Simulation summary

We ran r2SCAN-D4//ωB97X-D3(BJ) on cleavage of the CH2SiH3–SiH3 bond in gas-phase CH2(SiH3)2 (parent molecule: 1,3-disilapropane) (remark: not checked against measurements) and found that its BDE at 0 K is 3.41 eV.

We ran CCSD(T)//ωB97X-D3(BJ) on the gas-phase dissociation TaF(OH) → Ta(OH) + F (remark: not checked against measurements; a ground state's spin is unsure; spin-contaminated) and found that its BDE at 0 K is 6.60 eV.

We ran PBE0-D3(BJ)//ωB97X-D3(BJ) on the gas-phase dissociation Al(C5Me5)Me → AlMe + C5Me5 (remark: not checked against measurements) and found that its BDE at 0 K is 1.98 eV.

When the gas-phase dissociation GaMe2(PH3) → GaMe(PH3) + CH3 is calculated with CCSD(T)//ωB97X-D3(BJ) (remark: not checked against measurements), the BDE at 0 K is 1.54 eV.

When the gas-phase dissociation RhCp(CO)(SMe2) → RhCp(CO) + Me2S is calculated with PBE0-D3(BJ)//ωB97X-D3(BJ) (remark: not checked against measurements; a ground state's spin is unsure), the BDE at 0 K is 1.81 eV.

When the unimolecular decomposition of AlHBr2(g) to AlHBr(g) and Br(g) is calculated with ωB97M-V//ωB97X-D3(BJ) (remark: not checked against measurements), the BDE at 0 K is 4.30 eV.

We ran ωB97M-V//ωB97X-D3(BJ) on the gas-phase dissociation TaCl3(OiPr) → TaCl3 + OiPr (remark: not checked against measurements; a ground state's spin is unsure; spin-contaminated) and found that its BDE at 0 K is 4.54 eV.

When the gas-phase dissociation RhCp(py) → RhCp + pyridine (py: pyridine) is calculated with r2SCAN-D4//ωB97X-D3(BJ) (remark: not checked against measurements), the BDE at 0 K is 2.29 eV.